DFT results

When Nd-substituted Pbca ZrO₂ (antipolar orthorhombic), Nd/(all cations) = 6.25%, compensating O vacancy site fraction = 1.56% (cell and ions relaxed to zero stress, single Zr₃₀Nd₂O₆₃ SQS cell) is calculated with r²SCAN (remark: not checked against measurements), the pseudocubic short-axis length is 5.071 Å, the intermediate pseudocubic lattice parameter is 5.137 Å and the longest pseudocubic lattice parameter is 5.293 Å.
We ran HSE06 on an O vacancy in a stack of amorphous HfO2 and amorphous SiO2 between TiN(001) electrodes with 1.7 more O per nm² (4.5 Å from the electrode's outer plane at interface 1 (with the amorphous HfO2), in the amorphous HfO2, at a site bonded to 3 Hf, 8.6×10¹³ per cm²) (remark: one site in one model; only metastable here) and found that its defect-to-electrode electron transfer (Bader charge analysis) is 0.00 and its shortest Hf···Hf distance across the vacancy site is 3.38 Å.
We ran rev-vdW-DF2 on 1,3-cyclohexadiene adsorbed on Mo(321) (chd: 1,3-cyclohexadiene) (remark: this method missed its lab check) and found that its adsorption energy ΔE_ads (exothermic negative) is -2.97 eV and its ΔE_form (ref. CH₄(g) and H₂(g)) is 3.58 eV.
When the reaction Mo(NH3)Cl* → MoCl* + NH3* on Mo/N-terminated β-Mo2N(001) is calculated with harmonic transition-state theory on r2SCAN+rVV10//rev-vdW-DF2 (remark: the same calculation in rev-vdW-DF2 missed its lab check on barriers), the 200 °C forward rate constant, log10(k/s⁻¹) is 3.8, the 300 °C forward rate constant, log10(k/s⁻¹) is 5.4 and the 400 °C forward rate constant, log10(k/s⁻¹) is 6.5.
We ran PBEsol (partly with r2SCAN force constants) + T-matrix and Boltzmann transport on a hafnium substitutional on indium (Hf_In) in zinc-blende InAs (defect charge +1, concentration 1e20 cm⁻³, carrier-phonon scattering not included) (remark: the same calculation in r2SCAN missed its lab check on dopants that give free carriers; the defect's scattering is probably a little low; the host's gap nearly or wholly closes in this functional) and found that its reduction in lattice thermal conductivity at 300 K is 39 % and its excess thermal resistivity at 300 K is 31 m K/kW.
When MoO2Cl2 adsorbed on a full inhibitor layer of butanoic acid (bound by nPrCOOH + NH2* → C4H7O2* + NH3; 4.3 per nm²), less one molecule per cell, on a-Si₃N₄ surface bearing 4.3 NH₂ groups and 4.3 NH groups per nm² (simulation cell cross-section 1.16 nm²) is calculated with r2SCAN+rVV10 (remark: not checked against measurements; one patch of a glass that a learned potential made; the slab has a lower form), the adsorption energy of the intact molecule, negative when bound is -0.86 eV.
We ran dielectric-dependent range-separated hybrid r2SCAN on Au on S's site in free-standing monolayer 2H-WS2 and found that its charge state with the lowest formation energy at midgap EF is 0.00 e, its largest stable q (signed) is 1 e and its lowest thermodynamically stable charge state is -1 e.
We ran PBEsol on the band of the rock of CH3 bonded to Si (the highest in wavenumber of 3 such; 3 modes per cell) at the reacting site after the step Ge-H* + SiMe3(NMe2) → Ge-SiMe3* + HNMe2 on 2×1-reconstructed (100) face of germanium with one hydrogen atom chemisorbed on every dimer atom (supercell cross-section 1.3 nm²) (remark: the product may have lower forms) and found that its harmonic freq. (intensity-weighted avg.) is 815 cm^-1.